compound, symmetry, case, measured, functional, remark, result
ordered LaI1.5Cl1.5, "Cm, #8", -, -, HSE06 hybrid DFT, -, calculated energy band gap 3.18 eV
KVOF4(11-1) surface, "P21/c, #14", -, -, r2SCAN meta-GGA, -, γ_surf 0.15 J m⁻²
BaAu2As4, "Fddd, #70", -, -, r2SCAN meta-GGA, -, heat of formation -0.52 eV per atom
NdBi3, "I4/mmm, #139", -, -, r2SCAN+rVV10, 4f moments left out, net spin moment 0.00 μ_B/atom
C49 ZrSi2, -, -, "formation enthalpy = -159 kJ/mol (C49, 298 K)", r2SCAN meta-GGA, -, heat of formation -0.66 eV per atom
KLuGe2O6, "C2/c, #15", -, -, r2SCAN+rVV10, -, G-modulus 48 GPa; elastic modulus 124 GPa
K16Si8PoSe7S16, "Cm, #8", -, -, r2SCAN+rVV10, -, net spin moment 0.00 μ_B/atom
CaPb15Te16, Im-3m, -, -, HSEsol, -, net spin moment 0.00 μ_B/atom
TiAsH, P-6m2, (10-11) surface, -, r2SCAN+rVV10, -, γ_surf 1.56 J m⁻²
ScCo3C(110) surface, "Pm-3m, #221", -, -, r2SCAN meta-GGA, -, γ_surf 2.49 J m⁻²
BaAu2SnS4, "C2221, #20", -, -, G0W0 with spin-orbit coupling, -, calculated energy band gap 1.70 eV
Mg17AuAl11, "Cm, #8", -, -, r2SCAN meta-GGA, -, heat of formation -0.07 eV per atom
Nb2InB, "P63/mmc, #194", -, -, r2SCAN meta-GGA, -, net spin moment 0.00 μ_B/atom
Zn3WN4, "Pmn21, #31", -, -, "r2SCAN+rVV10, averaged at 300 K", -, ⟨mh*⟩ 1.53 m_e
NdFeO3 perovskite, -, -, -, "r2SCAN+U, without spin-orbit coupling, averaged at 300 K, over all directions", -, ⟨mh*⟩ 1.54 m_e
RuIrSb4C6O6F26, "P1, #1", -, -, r2SCAN+rVV10, -, V/N 15.0 A^3/atom